Calculated properties

orthorhombic Cs2PdH2 (space group Pnnm), (001) surface, t_film = 13.6 Å
functional: HSE06
CBM depth below vacuum: 1.02 eV

monoclinic AgSbSeS2 (space group Cm)
functional: HSE06
DOS within ~0.4 eV of EF: 0.344 states/eV per atom

trigonal MoRhCo2 (space group P3m1), (11-20) surface, t_film = 8.0 Å
functional: r2SCAN
surface energy σ: 2.33 J/m^2

rhombohedral Cu4Al3 (space group R-3), neutral Cu antisite on the Al site, calculated in a cell of 28 atoms
functional: HISS
DOS within ~0.4 eV of EF: 0.141 states/eV per atom

Ta4Cr3 (space group P6/mmm), neutral Ta vacancy (15-fold site), 28-atom cell
functional: r2SCAN
mean radial shift ⟨Δr⟩ of the defect's first neighbours (negative if inward): 0.007 Å
maximum atomic displacement in the host lattice: 0.136 Å

monoclinic Sc2Zr2SeS5 (space group Pm)
functional: LDA
DOS within ~0.4 eV of EF: 0.299 states/eV per atom

Na3Ba3As2Bi, (10-10) thin film, approximately 7 Å thick, indexed in the ordered unit cell, with Sr on the outermost Ba sites
functional: HISS
calculated VBM–CBM gap: 0.58 eV

Cs2AuMnBr6 (space group I4/mmm)
functional: PBEsol
calculated VBM–CBM gap: 0.38 eV